Relaxed structures from a DFT study of CH3CH2O adsorbed on Mo(110) precovered with 8.9 Cl per nm²

They can include metastable forms and reference structures, such as a clean host or a free molecule. Learned potentials proposed many of the starting structures, and made any amorphous part.

A slab (C2Cl10H5Mo64O), relaxed in rev-vdW-DF2 with the first 32 atoms held:
82
Lattice="10.9074 0 0 -3.6358 10.2836 0 0 0 25" pbc="T T F"
Mo 0 0 6
Mo 2.727 0 6
Mo 5.454 0 6
Mo 8.181 0 6
Mo -0.909 2.571 6
Mo 1.818 2.571 6
Mo 4.545 2.571 6
Mo 7.272 2.571 6
Mo -1.818 5.142 6
Mo 0.909 5.142 6
Mo 3.636 5.142 6
Mo 6.363 5.142 6
Mo -2.727 7.713 6
Mo 0 7.713 6
Mo 2.727 7.713 6
Mo 5.454 7.713 6
Mo 0.909 1.285 8.226
Mo 3.636 1.285 8.226
Mo 6.363 1.285 8.226
Mo 9.089 1.285 8.226
Mo 0 3.856 8.226
Mo 2.727 3.856 8.226
Mo 5.454 3.856 8.226
Mo 8.181 3.856 8.226
Mo -0.909 6.427 8.226
Mo 1.818 6.427 8.226
Mo 4.545 6.427 8.226
Mo 7.272 6.427 8.226
Mo -1.818 8.998 8.226
Mo 0.909 8.998 8.226
Mo 3.636 8.998 8.226
Mo 6.363 8.998 8.226
Mo -0.906 2.581 10.345
Mo 2.718 7.708 10.34
Mo 8.168 0.009 10.399
Mo 7.277 2.559 10.422
Mo 1.831 10.281 10.431
Mo 2.728 0.005 10.498
Mo 1.828 2.554 10.517
Mo 4.55 2.568 10.542
Mo 0.913 5.137 10.453
Mo 3.658 5.136 10.523
Mo 6.357 5.141 10.496
Mo -1.818 5.158 10.482
Mo -2.71 7.702 10.549
Mo -0.019 7.7 10.465
Mo 5.462 7.716 10.466
Mo -3.632 10.279 10.473
Mo 9.241 1.452 12.512
Mo -0.047 3.702 12.538
Mo 1.923 6.551 12.532
Mo 3.546 8.78 12.506
Mo 3.696 1.229 12.646
Mo 8.149 3.889 12.592
Mo 0.854 8.989 12.599
Mo 6.269 9.068 12.582
Mo 6.502 1.218 12.689
Mo 5.52 3.82 12.668
Mo 1.031 1.201 12.8
Mo 2.685 3.919 12.798
Mo -0.765 6.344 12.764
Mo 4.675 6.334 12.807
Mo 7.193 6.496 12.767
Mo -1.909 9.045 12.764
O 4.283 4.676 14.159
Cl 4.622 10.218 14.26
Cl 0.989 5.09 14.406
Cl 5.043 0.276 14.575
Cl 2.539 2.115 14.648
Cl -0.501 2.169 14.607
Cl 6.77 2.869 14.631
Cl 8.589 5.436 14.573
Cl 3.252 7.41 14.605
Cl -0.476 8.105 14.603
Cl 7.324 8.301 14.65
C 4.279 4.597 15.626
H 4.4 3.534 15.877
H 3.274 4.917 15.941
H 6.356 5.087 16.039
H 5.264 6.496 16.059
C 5.348 5.428 16.297
H 5.221 5.314 17.386

A slab (C2Cl10H5Mo64O), relaxed in rev-vdW-DF2 with the first 32 atoms held:
82
Lattice="10.9074 0 0 -3.6358 10.2836 0 0 0 25" pbc="T T F"
Mo 0 0 6
Mo 2.727 0 6
Mo 5.454 0 6
Mo 8.181 0 6
Mo -0.909 2.571 6
Mo 1.818 2.571 6
Mo 4.545 2.571 6
Mo 7.272 2.571 6
Mo -1.818 5.142 6
Mo 0.909 5.142 6
Mo 3.636 5.142 6
Mo 6.363 5.142 6
Mo -2.727 7.713 6
Mo 0 7.713 6
Mo 2.727 7.713 6
Mo 5.454 7.713 6
Mo 0.909 1.285 8.226
Mo 3.636 1.285 8.226
Mo 6.363 1.285 8.226
Mo 9.089 1.285 8.226
Mo 0 3.856 8.226
Mo 2.727 3.856 8.226
Mo 5.454 3.856 8.226
Mo 8.181 3.856 8.226
Mo -0.909 6.427 8.226
Mo 1.818 6.427 8.226
Mo 4.545 6.427 8.226
Mo 7.272 6.427 8.226
Mo -1.818 8.998 8.226
Mo 0.909 8.998 8.226
Mo 3.636 8.998 8.226
Mo 6.363 8.998 8.226
Mo 3.649 5.133 10.345
Mo 0 0.009 10.35
Mo 1.825 2.58 10.429
Mo 6.37 5.154 10.449
Mo 2.745 7.692 10.425
Mo 5.464 7.712 10.41
Mo 2.717 0.011 10.49
Mo 5.441 0.004 10.505
Mo -0.908 2.576 10.466
Mo 4.537 2.558 10.473
Mo 7.277 2.567 10.521
Mo -1.813 5.145 10.536
Mo 0.922 5.139 10.502
Mo -0.025 7.728 10.526
Mo 8.169 7.725 10.489
Mo 4.534 10.264 10.452
Mo 0.827 1.158 12.508
Mo 4.41 6.294 12.53
Mo 6.49 9.137 12.498
Mo 2.877 4.026 12.564
Mo -0.926 6.435 12.633
Mo 1.019 8.906 12.606
Mo 3.673 8.99 12.636
Mo 6.361 1.249 12.659
Mo 9.022 1.308 12.685
Mo 3.551 1.356 12.734
Mo 0.081 3.776 12.734
Mo 5.526 3.827 12.651
Mo 8.183 3.859 12.658
Mo 7.14 6.458 12.731
Mo 1.737 6.501 12.755
Mo -1.785 9.007 12.88
O 3.146 5.609 14.119
Cl 5.466 7.682 14.308
Cl 1.884 2.61 14.369
Cl 7.553 0.216 14.643
Cl 5.085 2.202 14.602
Cl 9.448 2.889 14.619
Cl 6.868 4.742 14.633
Cl 0.316 5.54 14.608
Cl -2.193 7.233 14.637
Cl -0.058 9.71 14.648
Cl -3.342 10.136 14.614
C 3.31 5.536 15.569
H 4.372 5.298 15.743
H 2.709 4.68 15.911
H 3.474 7.677 15.973
H 1.833 7.024 16.173
C 2.9 6.801 16.299
H 3.094 6.65 17.373

A slab (C2Cl10H5Mo64O), relaxed in rev-vdW-DF2 with the first 32 atoms held:
82
Lattice="10.9074 0 0 -3.6358 10.2836 0 0 0 25" pbc="T T F"
Mo 0 0 6
Mo 2.727 0 6
Mo 5.454 0 6
Mo 8.181 0 6
Mo -0.909 2.571 6
Mo 1.818 2.571 6
Mo 4.545 2.571 6
Mo 7.272 2.571 6
Mo -1.818 5.142 6
Mo 0.909 5.142 6
Mo 3.636 5.142 6
Mo 6.363 5.142 6
Mo -2.727 7.713 6
Mo 0 7.713 6
Mo 2.727 7.713 6
Mo 5.454 7.713 6
Mo 0.909 1.285 8.226
Mo 3.636 1.285 8.226
Mo 6.363 1.285 8.226
Mo 9.089 1.285 8.226
Mo 0 3.856 8.226
Mo 2.727 3.856 8.226
Mo 5.454 3.856 8.226
Mo 8.181 3.856 8.226
Mo -0.909 6.427 8.226
Mo 1.818 6.427 8.226
Mo 4.545 6.427 8.226
Mo 7.272 6.427 8.226
Mo -1.818 8.998 8.226
Mo 0.909 8.998 8.226
Mo 3.636 8.998 8.226
Mo 6.363 8.998 8.226
Mo 1.813 2.589 10.326
Mo 5.466 7.704 10.344
Mo 0.018 0.001 10.415
Mo 3.637 5.145 10.418
Mo -2.72 7.721 10.45
Mo 4.565 10.269 10.436
Mo 2.718 0.018 10.49
Mo 4.534 2.567 10.496
Mo 7.273 2.562 10.499
Mo 9.989 2.555 10.461
Mo -1.817 5.144 10.52
Mo 6.354 5.118 10.463
Mo 0.917 5.156 10.476
Mo 0.003 7.72 10.54
Mo 2.739 7.715 10.506
Mo 5.433 0.012 10.551
Mo 1.094 1.462 12.5
Mo 2.69 3.656 12.514
Mo 4.676 6.565 12.522
Mo 6.275 8.875 12.488
Mo 6.47 1.185 12.636
Mo 9.169 1.284 12.643
Mo -0.045 3.894 12.649
Mo 5.42 3.911 12.643
Mo 8.164 3.815 12.666
Mo 1.907 6.332 12.741
Mo -0.916 6.436 12.654
Mo 7.333 6.387 12.668
Mo 0.872 8.997 12.664
Mo 3.604 9.049 12.764
Mo -1.852 9.11 12.768
Mo 3.773 1.214 13.022
Cl -0.015 0.054 14.262
Cl 3.652 5.16 14.322
O -0.407 9.77 14.265
Cl 2.186 2.376 14.624
Cl 9.384 2.82 14.624
Cl 6.86 4.727 14.614
Cl 0.364 5.471 14.605
Cl -2.245 7.335 14.607
Cl 5.148 8.071 14.588
Cl 2.136 8.151 14.595
Cl 5.462 1.727 14.819
C -0.239 9.504 15.701
H -0.12 8.417 15.801
H 0.707 9.984 15.985
H -2.312 9.48 16.392
H 2.138 0.775 16.596
C -1.357 9.972 16.608
H -1.063 9.685 17.63

A slab (C2Cl10H5Mo64O), relaxed in rev-vdW-DF2 with the first 32 atoms held:
82
Lattice="10.9074 0 0 -3.6358 10.2836 0 0 0 25" pbc="T T F"
Mo 0 0 6
Mo 2.727 0 6
Mo 5.454 0 6
Mo 8.181 0 6
Mo -0.909 2.571 6
Mo 1.818 2.571 6
Mo 4.545 2.571 6
Mo 7.272 2.571 6
Mo -1.818 5.142 6
Mo 0.909 5.142 6
Mo 3.636 5.142 6
Mo 6.363 5.142 6
Mo -2.727 7.713 6
Mo 0 7.713 6
Mo 2.727 7.713 6
Mo 5.454 7.713 6
Mo 0.909 1.285 8.226
Mo 3.636 1.285 8.226
Mo 6.363 1.285 8.226
Mo 9.089 1.285 8.226
Mo 0 3.856 8.226
Mo 2.727 3.856 8.226
Mo 5.454 3.856 8.226
Mo 8.181 3.856 8.226
Mo -0.909 6.427 8.226
Mo 1.818 6.427 8.226
Mo 4.545 6.427 8.226
Mo 7.272 6.427 8.226
Mo -1.818 8.998 8.226
Mo 0.909 8.998 8.226
Mo 3.636 8.998 8.226
Mo 6.363 8.998 8.226
Mo -1.813 5.146 10.343
Mo 1.818 10.279 10.345
Mo 8.174 0.008 10.425
Mo 7.285 2.561 10.396
Mo 9.985 2.571 10.419
Mo -0.004 7.721 10.444
Mo 2.716 0.016 10.526
Mo 10.9 0.004 10.541
Mo 1.814 2.561 10.488
Mo 4.542 2.579 10.478
Mo 6.354 5.141 10.478
Mo 0.924 5.152 10.474
Mo 2.722 7.694 10.475
Mo 5.461 7.717 10.494
Mo 8.162 7.718 10.522
Mo 3.621 5.153 10.553
Mo 6.218 1.15 12.505
Mo 8.258 4.037 12.503
Mo -1.034 6.31 12.533
Mo 0.989 9.166 12.545
Mo 0.044 3.843 12.585
Mo 5.531 3.804 12.612
Mo 3.654 8.95 12.597
Mo 0.85 1.348 12.65
Mo 8.972 1.368 12.678
Mo 6.285 9.027 12.651
Mo 3.519 1.389 12.818
Mo 2.818 3.811 12.769
Mo 4.62 6.352 12.78
Mo 1.667 6.541 12.759
Mo 7.147 6.502 12.812
Mo -1.754 8.954 12.779
O 4.34 4.626 14.129
Cl 7.092 2.701 14.311
Cl -0.04 7.756 14.389
Cl 5.054 0.394 14.605
Cl 2.025 0.492 14.65
Cl -0.52 2.276 14.596
Cl 1.386 4.731 14.578
Cl 8.656 5.393 14.585
Cl 3.277 7.362 14.61
Cl 4.942 10.003 14.591
Cl 7.482 8.202 14.655
C 4.401 4.407 15.578
H 4.515 3.319 15.712
H 6.5 4.869 15.916
H 3.424 4.704 15.979
H 5.402 6.263 16.099
C 5.507 5.18 16.256
H 5.441 4.983 17.338

A slab (Cl10Mo64), relaxed in rev-vdW-DF2 with the first 32 atoms held:
74
Lattice="10.9074 0 0 -3.6358 10.2836 0 0 0 25" pbc="T T F"
Mo 0 0 6
Mo 2.727 0 6
Mo 5.454 0 6
Mo 8.181 0 6
Mo -0.909 2.571 6
Mo 1.818 2.571 6
Mo 4.545 2.571 6
Mo 7.272 2.571 6
Mo -1.818 5.142 6
Mo 0.909 5.142 6
Mo 3.636 5.142 6
Mo 6.363 5.142 6
Mo -2.727 7.713 6
Mo 0 7.713 6
Mo 2.727 7.713 6
Mo 5.454 7.713 6
Mo 0.909 1.285 8.226
Mo 3.636 1.285 8.226
Mo 6.363 1.285 8.226
Mo 9.089 1.285 8.226
Mo 0 3.856 8.226
Mo 2.727 3.856 8.226
Mo 5.454 3.856 8.226
Mo 8.181 3.856 8.226
Mo -0.909 6.427 8.226
Mo 1.818 6.427 8.226
Mo 4.545 6.427 8.226
Mo 7.272 6.427 8.226
Mo -1.818 8.998 8.226
Mo 0.909 8.998 8.226
Mo 3.636 8.998 8.226
Mo 6.363 8.998 8.226
Mo 8.16 0.01 10.419
Mo -0.913 2.581 10.354
Mo 7.274 2.55 10.438
Mo 2.719 7.717 10.358
Mo 0.012 -0.001 10.486
Mo 2.735 -0.001 10.504
Mo 1.83 2.56 10.518
Mo 4.56 2.551 10.5
Mo 0.903 5.144 10.461
Mo 3.646 5.146 10.45
Mo 6.374 5.125 10.454
Mo -1.821 5.154 10.493
Mo -2.708 7.703 10.548
Mo -0.015 7.695 10.472
Mo 5.465 7.707 10.482
Mo 1.83 10.279 10.454
Mo 3.696 1.25 12.646
Mo 9.243 1.447 12.55
Mo -0.09 3.681 12.556
Mo 5.406 3.912 12.613
Mo 8.155 3.872 12.598
Mo 1.984 6.523 12.563
Mo 3.546 8.797 12.551
Mo 0.869 8.942 12.618
Mo 6.277 9.084 12.578
Mo 6.501 1.238 12.719
Mo 2.734 3.858 12.676
Mo 4.703 6.312 12.668
Mo 1.064 1.186 12.824
Mo -0.755 6.344 12.793
Mo 7.229 6.478 12.757
Mo -1.893 9.043 12.788
Cl 4.586 10.243 14.307
Cl 0.974 5.106 14.365
Cl 5.021 0.276 14.556
Cl -0.441 2.133 14.624
Cl 6.52 3.024 14.607
Cl 8.57 5.404 14.585
Cl 3.47 7.197 14.613
Cl -0.48 8.104 14.626
Cl 7.311 8.259 14.621
Cl 2.657 2.293 14.652
